Simulation summary

When CuGa3P2Se2 (P-4m2, tetragonal) is calculated with DFT-r2SCAN, the compression modulus is 78 GPa. We ran DFT-r2SCAN on MgZn7Ge4O16 (P2, monoclinic) and found that its compression modulus is 185 GPa. When Sn3O4F4 (C2/c) is calculated with r2SCAN+rVV10, the compression modulus is 55 GPa. When Zn2TeS (Cm, monoclinic) is calculated with DFT-r2SCAN, the compression modulus is 61 GPa. We ran DFT-r2SCAN on Ta3O2 (P4/mmm, tetragonal) and found that its compression modulus is 235 GPa. We ran r2SCAN+U on La3MgAlO7 (P63, hexagonal) and found that its compression modulus is 111 GPa. When Al4RhF15 (R32, rhombohedral) is calculated with DFT-r2SCAN, the compression modulus is 52 GPa. We ran r2SCAN+rVV10 on LiAl5Te8 (C2, monoclinic) and found that its compression modulus is 32 GPa. When LuScTi4Ni8Pd10 (P4/mmm, tetragonal) is calculated with DFT-r2SCAN, the compression modulus is 185 GPa. We ran r2SCAN+U on Sc9W4O26 (C2/m, monoclinic) and found that its compression modulus is 172 GPa. When PdAl2 (Fm-3m, cubic) is calculated with DFT-r2SCAN, the compression modulus is 122 GPa. We ran r2SCAN+rVV10 on KTiIO6 (P312, trigonal) and found that its compression modulus is 61 GPa.